According to PET-OMat-S (machine-learned potential), Fe4 Mo1 Pt6 W1 (space group I4/mmm) has a volume of 15 Å³/atom.
At the r2SCAN level, Rb1 S2 Te1 (space group P1) shows a volume of 33 Å³/atom.